Computed values

With r²SCAN+rVV10, we obtain for a free-standing (010) film of 10 cation layers cut from β (C2/m) Ga2O3 (indexed on a 12.2 × 3.0 × 5.8 Å cell, at -2% biaxial strain, bare) (remark: not checked against measurements) a surface stress along the 5.70 Å cell edge (tensile positive) of 1.26 N/m, a surface stress component perpendicular to the 5.70 Å axis (positive in tension) of 3.14 N/m and an abs. shear surface stress (along the 5.70 Å cell axis) of 0.55 N/m.